{"formula": "ZrZnCs2Se4", "sg": "Fddd", "xc": "the study of doping limits (r2SCAN+rVV10, against HSE06's band edges)", "n-type Fermi-level pinning position below the conduction band edge [eV]": 0.831, "lowest Fermi level attainable by p-type doping, referenced to the VBM [eV]": 0.07}
{"formula": "Zn4CdO5", "sg": "I-4m2", "xc": "the study of doping limits (r2SCAN, against HSE06's band edges)", "n-type Fermi-level pinning position below the conduction band edge [eV]": -1.69, "lowest Fermi level attainable by p-type doping, referenced to the VBM [eV]": 0.12, "lower of the two doping limits, each measured into the gap from its band edge [eV]": -1.69}
{"formula": "Zn4Te3Se", "sg": "Pmm2", "xc": "the study of doping limits (r2SCAN+rVV10, against HSE06's band edges)", "n-type Fermi-level pinning position below the conduction band edge [eV]": 0.27, "lowest Fermi level attainable by p-type doping, referenced to the VBM [eV]": -0.59, "lower of the two doping limits, each measured into the gap from its band edge [eV]": -0.59}
{"formula": "SnMgSb2", "sg": "I-42d", "xc": "the study of doping limits (r2SCAN+rVV10, against HSE06's band edges)", "n-type Fermi-level pinning position below the conduction band edge [eV]": 0.02, "lowest Fermi level attainable by p-type doping, referenced to the VBM [eV]": 0.14}
{"formula": "CdMgTeSe", "sg": "R3m", "xc": "the study of doping limits (r2SCAN+rVV10, against HSE06's band edges)", "n-type Fermi-level pinning position below the conduction band edge [eV]": -0.129, "lowest Fermi level attainable by p-type doping, referenced to the VBM [eV]": -0.40}
{"formula": "ZnCd2S3", "sg": "Imm2", "xc": "the study of doping limits (r2SCAN, against HSE06's band edges)", "n-type Fermi-level pinning position below the conduction band edge [eV]": -0.61, "lowest Fermi level attainable by p-type doping, referenced to the VBM [eV]": -0.07}
{"formula": "AuCs3Ge4", "sg": "Pmmn", "xc": "the study of doping limits (r2SCAN, against HSE06's band edges)", "n-type Fermi-level pinning position below the conduction band edge [eV]": -0.40}
{"formula": "PbSbO2I", "sg": "I4mm", "xc": "the study of doping limits (r2SCAN, against HSE06's band edges)", "n-type Fermi-level pinning position below the conduction band edge [eV]": 1.62, "lowest Fermi level attainable by p-type doping, referenced to the VBM [eV]": 1.22}
{"formula": "ZnKP", "sg": "P6_3/mmc", "xc": "the study of doping limits (r2SCAN+rVV10, against HSE06's band edges)", "n-type Fermi-level pinning position below the conduction band edge [eV]": -0.29, "lowest Fermi level attainable by p-type doping, referenced to the VBM [eV]": -0.88, "larger of the n-type and p-type doping limits [eV]": -0.29}
{"formula": "Cu2MgGeSe2S2", "sg": "C2", "xc": "the study of doping limits (r2SCAN, against HSE06's band edges)", "n-type Fermi-level pinning position below the conduction band edge [eV]": 0.83, "lowest Fermi level attainable by p-type doping, referenced to the VBM [eV]": 0.09, "larger of the n-type and p-type doping limits [eV]": 0.83}
{"formula": "chalcopyrite LiInSe2", "sg": "I-42d", "xc": "the study of doping limits (r2SCAN+rVV10, against HSE06's band edges)", "n-type Fermi-level pinning position below the conduction band edge [eV]": -0.10, "lowest Fermi level attainable by p-type doping, referenced to the VBM [eV]": 0.53}
{"formula": "Au2SrBa4O8", "sg": "I4/mmm", "xc": "the study of doping limits (r2SCAN, against HSE06's band edges)", "n-type Fermi-level pinning position below the conduction band edge [eV]": 1.535, "lowest Fermi level attainable by p-type doping, referenced to the VBM [eV]": 0.54}
{"formula": "Cd4B6O13", "sg": "I-43m", "xc": "the study of doping limits (r2SCAN, against HSE06's band edges)", "n-type Fermi-level pinning position below the conduction band edge [eV]": -0.31, "lowest Fermi level attainable by p-type doping, referenced to the VBM [eV]": 1.37}
{"formula": "BeHgS2", "sg": "I-42d", "xc": "the study of doping limits (r2SCAN+rVV10, against HSE06's band edges)", "n-type Fermi-level pinning position below the conduction band edge [eV]": 0.52, "lowest Fermi level attainable by p-type doping, referenced to the VBM [eV]": -0.08}
{"formula": "Sn2Zn2As3P", "sg": "C2", "xc": "the study of doping limits (r2SCAN+rVV10, against HSE06's band edges)", "n-type Fermi-level pinning position below the conduction band edge [eV]": -0.101, "lowest Fermi level attainable by p-type doping, referenced to the VBM [eV]": -0.15}
{"formula": "In5AgSe8", "sg": "P-42m", "xc": "the study of doping limits (r2SCAN+rVV10, against HSE06's band edges)", "n-type Fermi-level pinning position below the conduction band edge [eV]": -0.125, "lowest Fermi level attainable by p-type doping, referenced to the VBM [eV]": 0.48}
{"formula": "ZnMg2As2", "sg": "P3m1", "xc": "the study of doping limits (r2SCAN, against HSE06's band edges)", "n-type Fermi-level pinning position below the conduction band edge [eV]": 0.199, "lowest Fermi level attainable by p-type doping, referenced to the VBM [eV]": -0.38}
{"formula": "In2GeSe", "sg": "I-42d", "xc": "the study of doping limits (r2SCAN+rVV10, against HSE06's band edges)", "n-type Fermi-level pinning position below the conduction band edge [eV]": -0.69, "lowest Fermi level attainable by p-type doping, referenced to the VBM [eV]": 0.37}
{"formula": "Al3GaP4", "sg": "P-43m", "xc": "the study of doping limits (r2SCAN, against HSE06's band edges)", "n-type Fermi-level pinning position below the conduction band edge [eV]": -0.66, "lowest Fermi level attainable by p-type doping, referenced to the VBM [eV]": -0.13}
{"formula": "ZnCd4S5", "sg": "R3m", "xc": "the study of doping limits (r2SCAN, against HSE06's band edges)", "n-type Fermi-level pinning position below the conduction band edge [eV]": -0.54, "lowest Fermi level attainable by p-type doping, referenced to the VBM [eV]": 0.00, "larger of the n-type and p-type doping limits [eV]": 0.00}
{"formula": "Al2GeS", "sg": "I-42d", "xc": "the study of doping limits (r2SCAN, against HSE06's band edges)", "n-type Fermi-level pinning position below the conduction band edge [eV]": 0.07, "lowest Fermi level attainable by p-type doping, referenced to the VBM [eV]": 0.33}
{"formula": "Pb(SCN)2", "sg": "C2/c", "xc": "the study of doping limits (r2SCAN+rVV10, against HSE06's band edges)", "n-type Fermi-level pinning position below the conduction band edge [eV]": 1.43, "larger of the n-type and p-type doping limits [eV]": 1.43}
{"formula": "AlCd2AgS4", "sg": "I-42m", "xc": "the study of doping limits (r2SCAN, against HSE06's band edges)", "n-type Fermi-level pinning position below the conduction band edge [eV]": 0.42, "lowest Fermi level attainable by p-type doping, referenced to the VBM [eV]": 0.74, "larger of the n-type and p-type doping limits [eV]": 0.74}
{"formula": "ZrSe2", "sg": "R-3m", "xc": "the study of doping limits (r2SCAN+rVV10, against HSE06's band edges)", "n-type Fermi-level pinning position below the conduction band edge [eV]": -0.86, "lowest Fermi level attainable by p-type doping, referenced to the VBM [eV]": 0.34}
{"formula": "Ga2GeSe", "sg": "I-42d", "xc": "the study of doping limits (r2SCAN+rVV10, against HSE06's band edges)", "n-type Fermi-level pinning position below the conduction band edge [eV]": 0.22, "lowest Fermi level attainable by p-type doping, referenced to the VBM [eV]": 0.13}
{"formula": "La10Bi8O27", "sg": "P1", "xc": "the study of doping limits (r2SCAN, against HSE06's band edges)", "n-type Fermi-level pinning position below the conduction band edge [eV]": 0.83, "lowest Fermi level attainable by p-type doping, referenced to the VBM [eV]": 1.10}
{"formula": "V2Mg3O8", "sg": "Cmce", "xc": "the study of doping limits (r2SCAN, against HSE06's band edges)", "n-type Fermi-level pinning position below the conduction band edge [eV]": 0.41, "lowest Fermi level attainable by p-type doping, referenced to the VBM [eV]": 1.48}
{"formula": "tetragonal TiSrO3", "xc": "the study of doping limits (r2SCAN, against HSE06's band edges)", "n-type Fermi-level pinning position below the conduction band edge [eV]": -1.24, "lowest Fermi level attainable by p-type doping, referenced to the VBM [eV]": 1.11, "lower of the two doping limits, each measured into the gap from its band edge [eV]": -1.24}
{"formula": "In4CdSb4S", "sg": "R3m", "xc": "the study of doping limits (r2SCAN+rVV10, against HSE06's band edges)", "n-type Fermi-level pinning position below the conduction band edge [eV]": -0.17, "lowest Fermi level attainable by p-type doping, referenced to the VBM [eV]": -0.32, "lower of the two doping limits, each measured into the gap from its band edge [eV]": -0.32}
{"formula": "BiBa6P3", "sg": "P2_1/m", "xc": "the study of doping limits (r2SCAN, against HSE06's band edges)", "n-type Fermi-level pinning position below the conduction band edge [eV]": -0.291, "lowest Fermi level attainable by p-type doping, referenced to the VBM [eV]": -0.06}
{"formula": "KPrTe2", "sg": "R-3m", "xc": "the study of doping limits (r2SCAN+rVV10, against HSE06's band edges)", "n-type Fermi-level pinning position below the conduction band edge [eV]": -0.604, "lowest Fermi level attainable by p-type doping, referenced to the VBM [eV]": 0.06}
{"formula": "Pb4SeBr6", "sg": "Cm", "xc": "the study of doping limits (r2SCAN+rVV10, against HSE06's band edges)", "n-type Fermi-level pinning position below the conduction band edge [eV]": 0.94, "lowest Fermi level attainable by p-type doping, referenced to the VBM [eV]": 1.49}